Calculated properties

DFT (r2SCAN) predicts that a Zn atom (bonded to 4 O; 3.88 Å from the defect) at an O vacancy (charge +2; the missing O was bonded to 2 In and 1 Ga; nearest metals In at 2.1 Å, In at 2.3 Å, Ga at 2.7 Å, Ga at 3.3 Å and Ga at 3.9 Å) in low-density amorphous InGaZnO4 (4.75 g/cm³) (remark: such values missed their lab check; a learned potential made the glass) has an electric quadrupole interaction constant C_Q(⁶⁷Zn) of -25.7 MHz and a quadrupolar asymmetry of 0.76.